First-principles data

Formula & Space group & Theory & Remark & ω$_{max}$(Γ) [1/cm] \\
\hline
YCuTl5 & P4/mmm & DFT-LDA & without LO-TO splitting & 151 \\
NaSnI3 & Cmc21 & r2SCAN+rVV10 & without LO-TO splitting & 165 \\
CaAlPO & P6$_{3}$mc & PET-MAD-S 1.6+D3(BJ) (machine-learned potential) & without LO-TO splitting & 812 \\
Hf$_{4}$AlB$_{2}$Te & P$\bar{6}$m2 & GGA-PBEsol & without LO-TO splitting & 548 \\